Q: What does a mean-field microkinetic model on rev-vdW-DF2 (worse than guessing on published processes) give for thermal-mode ALD of TaSi2, step 1 TaF5, step 2 SiH4, step 3 H2, on the Si-terminated TaSi2(10-12) growth surface (doses: 10 Pa for 2 s then 100 Pa for 10 s then 100 Pa for 10 s, with 5 s purges) (remark: this model missed its lab check; some by-products' volatility is assumed; saturation is unsure, as dense layers rebuild the surface; no growth of TaSi2; that may be false, as this functional puts deposition too far uphill)?
A: The net growth per cycle (GPC) of Si at 100 °C is 0.011 atoms/nm² and the net growth per cycle (GPC) of Ta at 100 °C is 0.0057 atoms/nm².

Task: estimate the a mean-field microkinetic model on rev-vdW-DF2 (worse than guessing on published processes) result for thermal ALD of TiSi2 on Si-terminated C54-TiSi2(111) from Ti(CH3)2Cp2, then SiHCl3, then H2 (doses: 10 Pa for 2 s then 100 Pa for 10 s then 100 Pa for 10 s, with 5 s purges) (remark: this model missed its lab check; the model has no sink for the precursor's carbon, so any that stays limits growth; saturation is unsure, as dense layers rebuild the surface; no growth of TiSi2, with solid TiC favoured; that may be false, as this functional puts deposition too far uphill; the amount may depend on the film's assumed reach).
Answer: net growth per cycle (GPC) of Si at 100 °C 0.00 atoms/nm² and net growth per cycle (GPC) of Ti at 100 °C 0.00 atoms/nm²

Q: What does a mean-field microkinetic model on r2SCAN+rVV10//rev-vdW-DF2 (worse than guessing on published processes) give for thermal ALD of WSi2 on Si-terminated tetragonal WSi2(112) using WCl6, SiHCl3 and H2 in sequence (doses: 10 Pa for 2 s then 100 Pa for 10 s then 100 Pa for 10 s, with 5 s purges) (remark: this model missed its lab check; some by-products' volatility is assumed; saturation is unsure, as dense layers rebuild the surface; no growth of WSi2, with solid WCl2 favoured; that may be false, as this functional puts deposition too far uphill; not yet steady)?
A: The net growth per cycle (GPC) of Si at 100 °C is -0.13 atoms/nm² and the net growth per cycle (GPC) of W at 100 °C is 0.00 atoms/nm².

Q: What does a mean-field microkinetic model on rev-vdW-DF2 (worse than guessing on published processes) give for thermal ALD of TiSi on Si-terminated TiSi(210) (axes b < c < a) from TiBr4, then Si2Cl6, then H2 (doses: 10 Pa for 2 s then 100 Pa for 10 s then 100 Pa for 10 s, with 5 s purges) (remark: this model missed its lab check; no growth of TiSi; that may be false, as this functional puts deposition too far uphill)?
A: The net growth per cycle (GPC) of Si at 100 °C is 0.00 atoms/nm², the net growth per cycle (GPC) of Ti at 100 °C is 0.00 atoms/nm², the net growth per cycle (GPC) of Si at 400 °C is 0.00 atoms/nm² and the net growth per cycle (GPC) of Ti at 400 °C is 0.00 atoms/nm².